First-principles data

compound  symmetry  case  theory  remark  result
palmierite-type Ba3Nb2O8(01-15) surface  -  outermost layer O, subsurface 2 O, from the bulk band edges  HSE06  -  electron affinity 1.06 eV
MnFe3B4  Pmm2  (010) surface, ending in MnFeB2 over Fe2B2 and, on the other side, ending in Fe2B2 over MnFeB2  r²SCAN  -  mean surface energy 3.20 J/m²; mean tensile surface stress averaged over directions 1.4 N/m
Y3CoO6(100) surface  Cmc21, orthorhombic  outermost layer half a layer of O, subsurface Y, half a layer of O and YCoO2  r²SCAN+U  -  outer atoms move out from slab middle (O) -0.89 Å
CrMoF6(01-12) surface  R-3, rhombohedral  outermost layer F, subsurface 2 F  r²SCAN+U  -  outer atoms move out from slab middle (F) -0.13 Å
ZrSi2O6(11-1) surface  C2/c, monoclinic  outermost layer O, subsurface Si, from the bulk band edges  r²SCAN  -  electron affinity 3.04 eV
K2AgSbS4  Pnn2, orthorhombic  Si substituting for Sb (SiSb)  r²SCAN+rVV10 with HSE06 band edges  further charges may be stable  transition level above valence band (0/-1) 0.76 eV; transition level below conduction band (0/-1) 1.44 eV
Ba6BiSe4(130) surface  Cmcm, orthorhombic  outermost layer half a layer of BaBi, subsurface Ba  r²SCAN+rVV10  -  surface energy 0.45 J/m2
hexagonal BN  P63/mmc, hexagonal  Ta(i) migration, 2+ charge state, unpaired electrons: 3  HSE06  -  migration barrier (within the (0 0 1) plane) 1.75 eV
BaC2O2N2(10-110) surface  R-3c, rhombohedral  outermost layer O, subsurface N, from the bulk band edges  HSE06  -  ionization energy 6.84 eV
HgCdS2(100) surface  Pmn21, orthorhombic  outermost layer HgCdS2, subsurface HgCdS2, from the bulk band edges  HSE06  -  electron affinity 4.89 eV
ScTiSbO6(10-12) surface  P-31c, trigonal  outermost layer 2 O, subsurface 2 O and TiSb, from the bulk band edges  r²SCAN  -  ionization energy 7.73 eV
rock-salt YP  Fm-3m  (111) surface, ending in half a plane of P over Y  r²SCAN  -  tensile surface stress averaged over directions -0.9 N/m
D019 Co3Pt  -  single germanium impurity atom  r²SCAN  it replaces Co; with a chemical potential of -0.1 eV for the replaced atom  heat of solution from its element 0.06 eV
Sc3RuC4(001) surface  C2/m, monoclinic  outermost layer half a layer of Sc, subsurface Sc, 2 C and Ru  r²SCAN  -  tensile surface stress averaged over directions 1.4 N/m
LaIrSiP  P4/nmm  (001) surface, ending in P over La  r²SCAN  -  surface energy 0.37 J/m2
CaBr2·6H2O  P321, trigonal  H vacancy (VH), on the 6g position, fractional coordinates 0.1, 0.42, 0.1  HSE06  further charges may be stable  transition level above valence band (+1/-1) 1.18 eV; transition level below conduction band (+1/-1) 4.19 eV
chalcopyrite-type ZnSnP2  -  P antisite on the Zn site (PZn)  r²SCAN with HSE06 band edges  -  transition level above valence band (+3/+2) 0.23 eV; transition level below conduction band (+3/+2) 1.44 eV; transition level above valence band (+2/+1) 0.55 eV; transition level below conduction band (+2/+1) 1.12 eV; transition level above valence band (+1/0) 1.00 eV; transition level below conduction band (+1/0) 0.68 eV
BaTiV2O8  P-3m1  Ti and V on each other's sites, charge: 0  r²SCAN  -  energy to exchange two nearby atoms 1.94 eV
Cu3TaTe4  P-43m  (111) surface, ending in Ta over Te  r²SCAN+rVV10  -  work function 4.16 eV
Ba2ZnS3(013) surface  Pnma, orthorhombic  outermost layer Zn, subsurface Ba  r²SCAN+rVV10  -  outer atoms move out from slab middle (Zn) -0.40 Å
TaN  P-62m, hexagonal  single manganese impurity atom  r²SCAN  it replaces Ta; with a chemical potential of -1.69 eV for the replaced atom  heat of solution from its element 0.15 eV
monoclinic Ga2O3  -  Li–Li defect pair (Li(Ga)–Li(i))  HSE06  -  binding energy (positive if they attract) (Fermi level at mid-gap) 1.77 eV; binding energy (positive if they attract) (Fermi level at the conduction band's bottom) 1.77 eV; binding energy (positive if they attract) (between neutral defects) 4.01 eV
4H-SiC  P63mc  O on C's site next to P on Si's site  HSE06  -  net spin moment (charge +3) 0 μB; net spin moment (charge +2) 1 μB; net spin moment (charge +1) 0 μB
KTbS2  R-3m  Mg on Tb's site  r²SCAN+rVV10 with HSE06 band edges  -  unpaired electrons outside 4f shells (charge +1) 0.00; unpaired electrons outside 4f shells (charge 0) 1; unpaired electrons outside 4f shells (charge -1) 0.00